DFT results

According to rVV10, SnPtS2Se2 [C2/m, no. 12] (-1.6% uniaxial strain along [001]) has a lowest Γ-point phonon frequency excluding acoustic modes (imaginary reported as negative) of 78.20 1/cm.